First-principles data

Compound; Symmetry; Case; Functional; Remark; E_vac − E_VBM [eV]
MnSnS4; P2/m, no. 10; ultrathin sheet, 1 layer thick; rVV10; -; 6.42
Sn2NiF6; -; Pt atom occupying a Ni lattice site in a sheet, 1 of 4 replaced; LDA+U; doubtful; 6.42
BeCdSn2As4; I-4; (100) surface, 14.5 Å film; PBEsol; -; 4.79
Ca2MgPAs (110); Cmc2_1, no. 36; 12.2 Å slab; rVV10; -; 3.38